DFT results

crystal & functional & remark & result \\
\hline
hexagonal NbSe$_{2}$(0001)/rhombohedral MgTiO$_{3}$(0001) stack & r²SCAN+rVV10 & this method failed a lab check: work of separation & work of separation 0.468 J/m^2 \\
orthorhombic SrNbO$_{3}$(010)/monoclinic CuAl(001) stack & r²SCAN+rVV10 & - & work of separation 2.22 J/m^2; shortest nearest-neighbour distance across the interface 1.91 angstrom; Φ(SrNbO$_{3}$) − Φ(CuAl) -2.00 eV \\
monoclinic Pd$_{7}$Se$_{2}$(100)/hexagonal Pd$_{2}$Si(11$\bar{2}$1) stack & r²SCAN+rVV10 & - & work of separation 2.67 J/m^2; shortest nearest-neighbour distance across the interface 2.28 angstrom; Φ(Pd$_{7}$Se$_{2}$) − Φ(Pd$_{2}$Si) 0.0773 eV \\
trigonal CaZn$_{2}$P$_{2}$(0001)/orthorhombic ScAlN$_{2}$(010) [wurtzite (10-10)] stack & r²SCAN+rVV10 & - & work of separation 1.84 J/m^2; shortest nearest-neighbour distance across the interface 1.93 angstrom; interfacial dipole shift 1.82 eV \\
orthorhombic Hf$_{3}$AlN(021)/Pu2C3-type Y$_{2}$C$_{3}$(110) stack & r²SCAN+rVV10 & - & work of separation 2.72 J/m^2; shortest nearest-neighbour distance across the interface 1.98 angstrom; Φ(Hf$_{3}$AlN) − Φ(Y$_{2}$C$_{3}$) 1.48 eV \\
rhombohedral As(0001)/cubic ScPd$_{3}$(111) stack & r²SCAN+rVV10 & - & work of separation 1.78 J/m^2; shortest nearest-neighbour distance across the interface 2.40 angstrom; Φ(As) − Φ(ScPd$_{3}$) -0.142 eV \\
P63/mmc Mg(0001) on Pm-3m NdHg(110) & r²SCAN+rVV10 & - & work of separation 1.45 J/m^2; shortest nearest-neighbour distance across the interface 2.82 angstrom; Φ(Mg) − Φ(NdHg) 0.369 eV \\
W-terminated WC(0001)/Ba(110) interface & r²SCAN+rVV10 & - & work of separation 1.94 J/m^2; W$_{adh}$ (upper limit 2 × metal surface energy) 0.798 J/m^2; wetting angle 0 °; interlayer distance at the interface 3.06 angstrom \\